Simulation summary

Crystal & Space group & Method & Remark & ΔH$_{f}$ [eV atom⁻¹] \\
\hline
MgHf$_{3}$N & Pm$\bar{3}$m, No. 221 & PET-OMAD-S (machine-learned potential) & - & -0.76 \\
InGa$_{4}$P$_{2}$Bi$_{3}$ & R3m, No. 160 & DFT (PBEsol) & - & -0.02 \\
Pb$_{2}$SiGe$_{3}$ & Imm2, No. 44 & rev-vdW-DF2 & doubtful: it includes the strain energy of another functional's geometry & 0.25 \\
GdIr & P6$_{3}$/mmc, No. 194 & r2SCAN meta-GGA & - & -0.78 \\
Ni$_{6}$In$_{5}$Sn & R32, No. 155 & BEEF-vdW & - & -0.06 \\
HfZrGe$_{2}$O$_{8}$ & I$\bar{4}$m2, No. 119 & r2SCAN meta-GGA & - & -2.80 \\
TlAlS$_{2}$ & I4/mcm, No. 140 & DFT (PBEsol) & - & -0.82 \\
B2NAs & Pmn21 & RPA@r2SCAN & - & 0.00 \\
RhCo$_{2}$Sn & P4/mmm, No. 123 & MACE-MPA-0 (machine-learned potential) & - & 0.00 \\
HgCuSe$_{2}$ & P3m1, No. 156 & SCAN & doubtful: it includes the strain energy of another functional's geometry & -0.11 \\
Ga2BiSbSe4Te2 & Cm & r2SCAN meta-GGA & doubtful: it includes the strain energy of another functional's geometry & -0.34 \\
MgY2Te4 & R-3m & BEEF-vdW & - & -1.20 \\
Cr$_{2}$B & I4/mcm, No. 140 & DFT (PBEsol) & - & -0.42 \\
KInS & Cmcm, No. 63 & vdW-DF3-opt1 & doubtful: it includes the strain energy of another functional's geometry & -0.90 \\
NaLiGeF$_{6}$ & P312, No. 149 & DFT (PBEsol) & - & -2.74 \\
triclinic AlCu$_{2}$S$_{3}$ScSe & P1, triclinic & r2SCAN meta-GGA & - & -1.12 \\
HfSn$_{2}$O$_{6}$ & P$\bar{3}$1m, No. 162 & r2SCAN meta-GGA & - & -2.42 \\
ScRhCuZn & F$\bar{4}$3m, No. 216 & LAK & - & -0.49 \\
Al$_{4}$InP$_{3}$Se$_{3}$ & Pmm2, No. 25 & DFT (PBEsol) & - & -0.61 \\
CsHS$_{3}$ & P2$_{1}$, No. 4 & r2SCAN meta-GGA & - & -0.58 \\
Cs$_{2}$Rb$_{2}$OI$_{2}$ & I4/mmm, No. 139 & DFT (PBEsol) & - & -1.45 \\
Ti3As4 & I-43d & DFT-LDA & doubtful: it includes the strain energy of another functional's geometry & -0.69 \\
TaNb2Co6Ga3 & Immm & r2SCAN meta-GGA & - & -0.37 \\
Zr4WCr & P4/mmm & BLYP & doubtful: it includes the strain energy of another functional's geometry & 0.13 \\
Mg2Zn3S3Se2 & R3m & PET-OMat-S (machine-learned potential) & - & -0.98 \\
CaMgS$_{2}$ & Cmcm, No. 63 & DFT (PBEsol) & - & -1.75 \\
ZrPtSSe3 & Pm & OFR2 & doubtful: it includes the strain energy of another functional's geometry & -0.91 \\
PdTeI$_{2}$ & P2$_{1}$/m, No. 11 & DFT-LDA & doubtful: it includes the strain energy of another functional's geometry & -0.53 \\
CdZn4Te5 & R3m & r2SCAN meta-GGA & - & -0.55 \\
Pb$_{3}$Cd$_{2}$SeTe$_{4}$ & R$\bar{3}$m, No. 166 & optB88-vdW & - & -0.41 \\
Ta$_{4}$W$_{4}$CuRu & Cmmm, No. 65 & MACE-MPA-0 (machine-learned potential) & - & -0.06 \\
Ta4Co7Rh & P-1 & r2SCAN meta-GGA & - & -0.09 \\